[DFT (r2SCAN)] ScCoS (space group F-43m): formation energy per atom = -0.85 eV atom⁻¹
[r²SCAN+rVV10] ScHf2Ge4VSe12 (space group P3) (remark: the magnetic order is undecided): net magnetic moment μ = 0.11 Bohr magnetons per atom
[DFT (r2SCAN)] Ga2Pt4Co (space group Ibam): calculated band gap = 0.00 eV
[DFT (r2SCAN)] SnBeAg2S4 (space group I-4): electronic contribution to the dielectric constant from r2SCAN = 6.65
[DFT (r2SCAN)] Ru2RhGe3 (space group P212121): crystal density = 10.03 g/cm3, decomposition energy (negative if stable) = 53 meV atom⁻¹, energy of cohesion = 5.26 eV atom⁻¹, electronic DOS g(EF) = 0.33 per eV per atom
[DFT (r2SCAN)] Ta2AcRbO7 (space group P4/mmm): bulk modulus B0 = 88 GPa
[band alignment in G0W0 (on r²SCAN's bands)] Pb2OIF (space group Cmme), (100) face, against: water (remark: about 0.9 eV less on a face of like energy): G0W0 ionization potential = 7.71 eV, G0W0 electron affinity = 4.21 eV, E(O2/H2O) − E_VBM (G0W0, pH 7) = 2.46 eV
[r²SCAN+U] Co2Nd2SrSi3O12 (space group I41/acd): formation energy per atom = -3.02 eV atom⁻¹